Calculated properties

- wurtzite CdS (P6₃mc, no. 186), hydrogen dopant on a sulfur site (H_S): DD-RSH-CAM distance from the H atom to its nearest neighbour, Cd (charge +1) 1.96 Å, displacement of the H atom from the lattice site (charge +1) 0.64 Å, distance from the H atom to its nearest neighbour, Cd (charge -1) 1.82 Å, displacement of the H atom from the lattice site (charge -1) 1.69 Å